Calculated properties

Calculations on Br2PtSe (P-1) with hybrid DFT (HSE06) yield a calculated smallest direct band-gap energy Eg,dir of 1.89 eV, a calculated E_gap with SO coupling of 1.74 eV and a calculated minimum vertical band gap in the presence of SOC of 1.81 eV.

Calculations on C4H8Cl3NO (Cc) with r2SCAN+rVV10 yield a calculated smallest direct band-gap energy Eg,dir of 4.17 eV.

Calculations on AlBCs2S4 (Fddd) with hybrid DFT (HSE06) yield a calculated smallest direct band-gap energy Eg,dir of 4.39 eV and a calculated E_gap with SO coupling of 4.23 eV.

Calculations on K2O12Te3Zr (R-3m) with hybrid DFT (HSE06) yield a calculated smallest direct band-gap energy Eg,dir of 4.04 eV, a calculated E_gap with SO coupling of 3.57 eV and a calculated minimum vertical band gap in the presence of SOC of 4.04 eV.

Calculations on C13H18N4O2S (P-1) with hybrid DFT (HSE06) yield a calculated smallest direct band-gap energy Eg,dir of 4.41 eV and a calculated E_gap with SO coupling of 4.38 eV.

Calculations on SSe2Y2 (Cmcm) with hybrid DFT (HSE06) yield a calculated smallest direct band-gap energy Eg,dir of 1.82 eV and a calculated E_gap with SO coupling of 1.27 eV.

Calculations on RbGeSbBr6 (P312) with hybrid DFT (HSE06) yield a calculated smallest direct band-gap energy Eg,dir of 3.48 eV, a calculated E_gap with SO coupling of 3.23 eV and a calculated minimum vertical band gap in the presence of SOC of 3.32 eV.

With hybrid DFT (HSE06), we obtain for K4NpO5 (P-1) a calculated smallest direct band-gap energy Eg,dir of 4.00 eV.

With hybrid DFT (HSE06), we obtain for C14H24LiP (P-1) a calculated smallest direct band-gap energy Eg,dir of 5.36 eV and a calculated E_gap with SO coupling of 5.32 eV.

With hybrid DFT (HSE06), we obtain for K3NbO(AsO4)2 (Pnma) a calculated smallest direct band-gap energy Eg,dir of 5.01 eV and a calculated E_gap with SO coupling of 5.00 eV.

Calculations on LaSe4U (C2/m) with hybrid DFT (HSE06) yield a calculated smallest direct band-gap energy Eg,dir of 1.79 eV.

Calculations on HfLiRhSn (F-43m) with hybrid DFT (HSE06) yield a calculated smallest direct band-gap energy Eg,dir of 2.30 eV, a calculated E_gap with SO coupling of 1.69 eV and a calculated minimum vertical band gap in the presence of SOC of 2.23 eV.

With hybrid DFT (HSE06), we obtain for BrClRb (I4/mmm) a calculated smallest direct band-gap energy Eg,dir of 3.32 eV, a calculated E_gap with SO coupling of 3.31 eV and a calculated minimum vertical band gap in the presence of SOC of 3.31 eV.

With r2SCAN+U, we obtain for MnFeO3 (Ibca) a calculated smallest direct band-gap energy Eg,dir of 1.32 eV.

With hybrid DFT (HSE06), we obtain for C32H34 (P-1) a calculated smallest direct band-gap energy Eg,dir of 4.82 eV and a calculated E_gap with SO coupling of 4.82 eV.

Calculations on Na7O2I2Cl (I4/mmm) with hybrid DFT (HSE06) yield a calculated smallest direct band-gap energy Eg,dir of 3.64 eV, a calculated E_gap with SO coupling of 3.59 eV and a calculated minimum vertical band gap in the presence of SOC of 3.59 eV.

Calculations on Mg3NiO4 (Cmmm) with hybrid DFT (HSE06) yield a calculated smallest direct band-gap energy Eg,dir of 5.40 eV.

Calculations on CdC5ONH5Cl2 (C2/c) with hybrid DFT (HSE06) yield a calculated smallest direct band-gap energy Eg,dir of 4.62 eV and a calculated E_gap with SO coupling of 4.57 eV.

Calculations on GaLa2MnO6 (P21/c) with hybrid DFT (HSE06) yield a calculated smallest direct band-gap energy Eg,dir of 2.96 eV.

With hybrid DFT (HSE06), we obtain for C24H32N2O4 (P-1) a calculated smallest direct band-gap energy Eg,dir of 1.88 eV and a calculated E_gap with SO coupling of 1.81 eV.

Calculations on Mg3ReN4 (Pmn21) with DFT (r2SCAN) yield a calculated smallest direct band-gap energy Eg,dir of 0.16 eV and a calculated E_gap with SO coupling of 0.00 eV.

With hybrid DFT (HSE06), we obtain for Ag2F6Hf (P-62m) a calculated smallest direct band-gap energy Eg,dir of 4.59 eV, a calculated E_gap with SO coupling of 4.34 eV and a calculated minimum vertical band gap in the presence of SOC of 4.38 eV.

With DFT (r2SCAN), we obtain for Ge4O9Pb (P321) a calculated smallest direct band-gap energy Eg,dir of 4.14 eV and a calculated E_gap with SO coupling of 3.74 eV.

With DFT (r2SCAN), we obtain for Ba2RuO2Se2 (C2/m) a calculated smallest direct band-gap energy Eg,dir of 1.12 eV.

Calculations on CuGd2O12Se4 (P21/c) with DFT (r2SCAN) yield a calculated smallest direct band-gap energy Eg,dir of 2.18 eV.

Calculations on Ba2IrLaO6 (R-3) with hybrid DFT (HSE06) yield a calculated smallest direct band-gap energy Eg,dir of 1.35 eV.

Calculations on Cd2MnS3 (Cm) with hybrid DFT (HSE06) yield a calculated smallest direct band-gap energy Eg,dir of 2.59 eV.

With hybrid DFT (HSE06), we obtain for Ra3MnTa2O9 (P-3m1) a calculated smallest direct band-gap energy Eg,dir of 4.06 eV and a calculated E_gap with SO coupling of 3.90 eV.

Calculations on AgLiSc2Se4 (P2/m) with DFT (r2SCAN) yield a calculated smallest direct band-gap energy Eg,dir of 1.51 eV.

With hybrid DFT (HSE06), we obtain for Mg3HgCl8 (R-3m) a calculated smallest direct band-gap energy Eg,dir of 3.80 eV, a calculated E_gap with SO coupling of 3.75 eV and a calculated minimum vertical band gap in the presence of SOC of 3.75 eV.

With hybrid DFT (HSE06), we obtain for RbF·2H2O (Pmc21) a calculated smallest direct band-gap energy Eg,dir of 7.30 eV and a calculated E_gap with SO coupling of 7.09 eV.

With hybrid DFT (HSE06), we obtain for Rb3Er3PuS8 (R-3m) (remark: 4f levels left out) a calculated smallest direct band-gap energy Eg,dir of 2.12 eV.